DFT results

Q: What does r²SCAN give for BaZn2B3As2N3 in P321?
A: The cell volume per atom is 16.8 Å^3/atom.